We ran DFT (PBEsol) on ordered Ta0.2Nb0.8N (Amm2, #38) (remark: without LO-TO splitting) and found that its top zone-centre optical mode is 583 cm⁻¹.
When orthorhombic ZrMo2O8 is calculated with DFT (PBEsol) (remark: without LO-TO splitting), the top zone-centre optical mode is 998 cm⁻¹.